Compound  Symmetry  System  Functional  Result  expt.
KCaSF  Pnma, orthorhombic  -  r²SCAN  modulus of rigidity 12 GPa; modulus of elasticity 33 GPa  -
Cu3WO6 (copper tungsten oxide)  Pa-3, cubic  -  r²SCAN  calculated density 6.66 g cm⁻³; ΔE vs. competing phases 32 meV atom⁻¹; cohesive energy per atom 5.01 eV per atom  density 6620 kg/m³
NaBaHO  F-43m, cubic  -  r2SCAN+rVV10  bulk elastic modulus 26 GPa  -
Ti2RuIr intermetallic  P4/mmm, tetragonal  (111)-oriented surface, sites: 2  RPA, on RPBE's structures  CO adsorption energy E_ads calculated within the random-phase approximation (RPA) -1.68 eV  -
ZnIn7W12O48 (zinc indium tungsten oxide)  P1, triclinic  -  r²SCAN  calculated density 5.17 g cm⁻³; ΔE vs. competing phases 43 meV atom⁻¹; cohesive energy per atom 5.80 eV per atom  -
Ga3VO7 (gallium vanadium oxide)  R3m, rhombohedral  -  r²SCAN  total magnetic moment per atom 0.0 μB/atom  -
La5Ni2PtGa2Si3BrF  P3m1, trigonal  -  r2SCAN+rVV10  calculated density 6.72 g cm⁻³; ΔE vs. competing phases 54 meV atom⁻¹; electronic DOS g(E_F) 0.54 per eV per atom  -
Cs6Ta5NbBrF35  P1, triclinic  -  r2SCAN+rVV10  theoretical bandgap energy 3.6 eV  -
CsTa14W20Sb4  P4/mmm  -  r²SCAN  calculated density 15.23 g cm⁻³; ΔE vs. competing phases 33 meV atom⁻¹; cohesive energy per atom 7.35 eV per atom; electronic DOS g(E_F) 0.34 per eV per atom  -
VW6Tl intermetallic  P4/nmm, tetragonal  -  r²SCAN  cell volume per atom 17 Å³/atom  -
Ir2Cu3  P4/nmm  -  r²SCAN  modulus of rigidity 108 GPa; modulus of elasticity 279 GPa  -
Cu3S2 (copper sulfide)  R-3m, rhombohedral  -  GGA-PBEsol  enthalpy of formation -0.2 eV per atom  -
Sr2BeSi (strontium beryllium silicide)  R3m, rhombohedral  -  r²SCAN  bulk elastic modulus 30 GPa  -
Cu3Al3Si5P8Se4  I-4, tetragonal  -  a search for surface states (r2SCAN)  theoretical total extent of surface states into the band gap 0.00 eV; theoretical band gap narrowing due to occupied surface states 0.00 eV; theoretical in-gap extent of unoccupied surface states below the bulk CBM 0.00 eV  -
Ti5N4 (titanium nitride)  P-1, triclinic  dilute Cu dopant  r²SCAN  Cu solution enthalpy 2.81 eV; Cu dissolution enthalpy under solute-saturated conditions 2.84 eV; ΔV per Cu atom 0.0 Å^3; enthalpy of solution at saturation relative to that from the pure element 0.02 eV  -
Lu3Y4Pd4 intermetallic  P4/mbm, tetragonal  H_i  r²SCAN  E_bind (single H interstitial) 1.04 eV; V(host + one H atom) − V(host) 1.3 Å^3; change in total magnetic moment of the cell on adding one H atom -1.49 μ_B  -